[PBE0] FeInPbF₆ (P3m1): largest spin moment on one atom = 4.225 μB